compound	symmetry	theory	volume [Å³/atom]
Nb4Co3Rh	Fmm2, orthorhombic	DFT-PBEsol	14.2